First-principles data

YAu2Al in R-3m by r²SCAN → interband part of Im ε(ω) at a photon energy of 0.5 eV 60, interband part of Im ε(ω) at a photon energy of 0.75 eV 36, interband part of Im ε(ω) at a photon energy of 1 eV 23, interband part of Im ε(ω) at a photon energy of 1.25 eV 16, interband part of Im ε(ω) at a photon energy of 1.5 eV 10, interband part of Im ε(ω) at a photon energy of 2 eV 7.6
FeCl2F2 in Cmmm by HSE → calculated lowest direct bandgap 1.82 eV
C9H14CuF3O3S in P-1 by r2SCAN+rVV10 → calculated bandgap energy 4.17 eV
Zr2Ir in Pnma by r²SCAN → cell volume per atom 20.5 Å³/atom
SrCaZnSn in F-43m by r²SCAN → spectral reflectance R(λ) at 450 nm 60 %, spectral reflectance R(λ) at 550 nm 54 %, spectral reflectance R(λ) at 633 nm 56 %, spectral reflectance R(λ) at 650 nm 56 %
Ba3SrAl8 in R3m by r²SCAN → real dielectric function ε_1(633 nm) -8.8, imaginary part of the dielectric constant at a wavelength of 633 nm 18
Mg2RhSi3 in P63/mmc by r²SCAN → per-atom electron population of the occupied Rh(4d) states 8.7, occupied Rh 4d band center relative to the Fermi level -3.22 eV, per-atom electron population of the occupied Si(3p) states 3.2, occupied Si 3p band center relative to the Fermi level -4.50 eV
Ba2TiGe2O8 in P4bm by r²SCAN → ratio of bulk modulus to shear modulus 5.48, speed of longitudinal sound waves 4.50 km/s, transverse speed of sound 1.73 km/s, mean acoustic wave velocity 1.96 km/s, characteristic Debye temperature Θ 232 K, minimal lattice thermal conductivity (k_min) 0.70 W/m·K